{"compound": "triclinic PuS6Sb2Tl3", "space_group": "P-1, no. 2", "method": "r2SCAN+rVV10", "effective mass of electrons (12° from the normal to the a–c plane) [m_e]": 0.34, "effective mass mn* for electrons 9° away from the c axis [m_e]": 0.47, "effective electron mass at 15° to the a direction [m_e]": 0.58}
{"compound": "tetragonal GeS", "space_group": "P42/mnm, no. 136", "method": "r²SCAN", "ab-plane effective electron mass [m_e]": 0.35, "me* along c [m_e]": 0.28}
{"compound": "monoclinic AgO5TeV", "space_group": "P21/c, no. 14", "method": "r²SCAN", "electron effective mass along a direction 7° from the reciprocal axis c* [m_e]": 2.0, "effective electron mass at 7° to the a direction [m_e]": 7.9, "effective electron mass in the b direction [m_e]": 12}
{"compound": "CuCoS2", "space_group": "R-3m", "method": "r²SCAN", "ab-plane effective electron mass [m_e]": 0.56, "me* along c [m_e]": 0.45}
{"compound": "rhombohedral O11PbTa4", "space_group": "R32, no. 155", "method": "r²SCAN", "ab-plane effective electron mass [m_e]": 2.0, "me* along c [m_e]": 2.7}
{"compound": "LiBiSnCl6", "space_group": "P-31c", "method": "r2SCAN+rVV10", "ab-plane effective electron mass [m_e]": 1.2, "me* along c [m_e]": 0.72}
{"compound": "monoclinic MnO5S", "space_group": "C2/c, no. 15", "method": "r2SCAN+U", "effective electron mass in the b direction [m_e]": 8.9, "conduction-band effective mass at 12° from [101] [m_e]": 15}
{"compound": "chalcopyrite GaAlAs2", "space_group": "I-42d", "method": "r²SCAN", "ab-plane effective electron mass [m_e]": 0.34, "me* along c [m_e]": 0.35}